DFT results

With r2SCAN meta-GGA, we obtain for Zn/ZnS(001) a γ_int of 0.732 J/m2.

With r2SCAN meta-GGA, we obtain for Ru on CdZnTe2(001) a γ_int of 1.56 J/m2.

Calculations on Mg/Ge(001) with r2SCAN meta-GGA yield a γ_int of 0.160 J/m2.

With r2SCAN meta-GGA, we obtain for Pt₂Ge/InAs(001) a γ_int of 0.449 J/m2.

Calculations on V₃Si/InAs(001) with r2SCAN meta-GGA yield a γ_int of 1.04 J/m2.

With r2SCAN meta-GGA, we obtain for NiSb/ZnS(001) a γ_int of 1.13 J/m2.

Calculations on CoSi₂/CdSe(0001̄) with r2SCAN meta-GGA yield a γ_int of 1.59 J/m2.

Calculations on Sc/GaP(001) with r2SCAN meta-GGA yield a γ_int of -2.97 J/m2.

With r2SCAN meta-GGA, we obtain for PdCoO₂/InP(001) a γ_int of -1.77 J/m2.

With r2SCAN meta-GGA, we obtain for C₄₉-TiSi₂/In₂AsP(110) a γ_int of 0.433 J/m2.

With r2SCAN meta-GGA, we obtain for Ga/Si(110) a γ_int of 0.810 J/m2.

Calculations on PtSi on Si(001) with r2SCAN meta-GGA yield a γ_int of 0.825 J/m2.

Calculations on Cd/ZnS(001) with r2SCAN meta-GGA yield a γ_int of 0.196 J/m2.

Calculations on Nb/Ga₂AsSb(001) with r2SCAN meta-GGA yield a γ_int of 0.314 J/m2.

With r2SCAN meta-GGA, we obtain for PdSi/ZnTe(110) a γ_int of 0.764 J/m2.

Calculations on Cr₃Si/ZnS(110) with r2SCAN meta-GGA yield a γ_int of 2.11 J/m2.